Simulation summary

Within DFT (PBE), PdAu (R-3m) is found to have a mean magnitude of the group velocity on the Fermi surface of 5.001 10⁵ m/s.

Within DFT (PBE), the (001) surface of V$_{2}$Cl (C222) (5.7 Å film) is found to have an average nearest-neighbor distance ⟨d$_{NN}$⟩ of 2.388 Å, a separation of the film's two opposite outermost atomic planes of 3.775 Å and a closest atom–atom distance of 2.388 Å.

Within PBE+D3(BJ), substitutional Br on the Te site (site 1 of 3) in ordered Sb$_{2}$Se$_{1.5}$Te$_{1.5}$ (Pm) (1 in 12) is found to have a unit-cell parameter a of 7.163 Å, a lattice parameter b of 4.181 Å, a c lattice constant of 10.03 Å, a ⟨d⟩ from the doped site to its 6 NNs of 3.219 Å and a ΔV$_{atom}$/V$_{atom}$ of 0.325 %.

Pd substituting for Ni (site 2 of 3) in Ni3Cu3Al2 (P-4m2) (1 in 12) was studied in DFT (PBEsol), where its density of states N(E) averaged over approximately E$_{F}$ ± 0.4 eV equals 0.377 states/eV per atom.

In2Te2S (Cm) was studied in DFT (PBE), where its closest atom–atom distance equals 2.544 Å.

Within r2SCAN+D4, Te substituting for Bi in cubic Li3Bi (Fm-3m) (1 in 8) (remark: doubtful: the moment doesn't fit the electron count, so bands are partly filled on this k-mesh) is found to have a cell spin magnetic moment of 0.778 μ_B and a maximum local spin moment of 0.026 μ_B.

Within PET-OMat-S (machine-learned potential), a neutral In-on-P antisite (site 2 of 2) in In3Ga3P2Sb4 (P2) (24-atom cell, from the pure elements) is found to have a formation energy of 1.3 eV.

Within DFT-LDA, a neutral Li vacancy in LiBa$_{3}$N (P6$_{3}$/mmc) (30-atom cell, from the pure elements) (remark: doubtful: it includes the strain energy of another functional's geometry) is found to have a formation energy of 0.4 eV.

Within revPBE, Hf$_{2}$NbN$_{3}$ (Immm) is found to have a density of states N(E) averaged over approximately E$_{F}$ ± 0.2 eV of 0.303 states/eV per atom.

Within DFT (PBE), the (11-20) surface of MoPH (P-6m2) (7.6 Å film) is found to have a separation of the film's two opposite outermost atomic planes of 6.709 Å and a closest atom–atom distance of 1.741 Å.

Within PBE+D3(BJ), a sheet of VTeSe (P3m1) (2 layers) is found to have a density of states N(E) averaged over approximately E$_{F}$ ± 0.2 eV of 0.544 states/eV per atom, a spin polarisation in the vicinity of the Fermi level of -4.62 % and a maximum local spin moment of 0.807 μ_B.

Substitutional Sc on the Mo site in ordered W$_{0.5}$Mo$_{0.5}$Te$_{2}$ (P-6m2) (1 in 4) was studied in DFT (PBE) (remark: doubtful: it includes the strain energy of another functional's geometry), where its substitution energy E$_{sub}$ equals -0.8 eV.

Within DFT (PBEsol), SrPbRu2O6 (I-42m) is found to have a density of states N(E) averaged over approximately E$_{F}$ ± 0.4 eV of 0.601 states/eV per atom, a spin polarisation in the vicinity of the Fermi level of -19.13 % and a maximum local spin moment of 0.785 μ_B.

VCrP$_{2}$Se$_{8}$ (C2) was studied in rVV10, where its V/N equals 24 Å³/atom.

Within DFT (PBE), Ta$_{5}$Ge$_{3}$ (Fmmm) is found to have a unit-cell parameter a of 9.427 Å, a lattice parameter b of 9.433 Å and a c lattice constant of 12.10 Å.

MgCd$_{2}$Zn$_{3}$O$_{6}$ (P3m1) was studied in DFT-LDA, where its unit-cell parameter a equals 3.283 Å and its c lattice constant equals 16.31 Å.

The (110) surface of Zn$_{2}$GeO$_{4}$ (I-42d) (12.6 Å film) was studied in DFT (PBEsol), where its average nearest-neighbor distance ⟨d$_{NN}$⟩ equals 1.813 Å, its separation of the film's two opposite outermost atomic planes equals 12.42 Å and its closest atom–atom distance equals 1.721 Å.

Within HSE06 hybrid DFT, a two-dimensional (2D) nanosheet of ordered W$_{0.5}$Mo$_{0.5}$O$_{3}$ (Amm2) (1 layer) (remark: doubtful) is found to have an IP of 9.7 eV.

Within r2SCAN meta-GGA, ordered Sc$_{0.25}$In$_{0.75}$N (Pm-3m) is found to have a Debye temperature derived from elastic moduli of 559.9 K.

Substitutional Ge on the P site in marcasite-type RuP$_{2}$ (25% Ge) was studied in r2SCAN meta-GGA, where its computed energy of the lowest unoccupied state relative to the highest occupied state equals 0.000 eV.

Within DFT (PBEsol), substitutional Ge on the Si site (next to 4 Hf and 4 Si) in HfSi$_{2}$ (C2/c) (1 in 20) is found to have a substitution energy E$_{sub}$ of 0.2 eV.

The (11-20) surface of LaYO3 (P-3m1) (5.7 Å film) was studied in HSE06@PBE, where its IP equals 5.0 eV.

Cd$_{2}$YBiO$_{4}$Br$_{2}$ (Pm) was studied in MACE-MPA-0 (machine-learned potential), where its heat of formation equals -1.8 eV/atom.

A thin (001)-oriented layer of VO$_{2}$ (about 7 Å thick, with Nb for the outermost V) was studied in DFT (PBE), where its vacuum work function equals 4.1 eV.